Calculated properties

Compound & Space group & Method & Remark & Computed band gap [eV] \\
\hline
Ca-Pd-Al compound CaPdAl6 & P4/mmm, no. 123 & GAM & doubtful: it relaxed to a cell whose proportions differ from the given one's by over 8% & 0.00 \\
Nb-Al compound NbAl & Cmcm, no. 63 & PBEsol+DMFT & - & 0.00 \\